First-principles data

Crystal & Case & Theory & Remark & Result \\
\hline
Si(100)-2×1 saturated with one OH and one H per dimer (OH groups aligned on one side of the row) & band of the Si-O stretch of OH bonded to Si (one mode per cell) at the reacting site before the step O-H* + SiMe3(NMe2) → O-SiMe3* + HNMe2, 1.2 nm² supercell & r²SCAN+rVV10 & - & bond length averaged over the stretching bonds 1.667 angstrom; longitudinal interatomic force constant (Cartesian IFC) of the bond 23.4 eV/Å² \\
(101) surface of α-cristobalite SiO₂ with 4.9 NH₂ groups per nm² & band of the antisymmetric Hf-Cl stretch of Cl bonded to Hf (one mode per cell) at the reacting site after the step N-H* + HfCl4 → N-HfCl3* + HCl, 1.6 nm² supercell & PBEsol & one of several forms of this termination; the product may have lower forms & bond length averaged over the stretching bonds 2.405 angstrom \\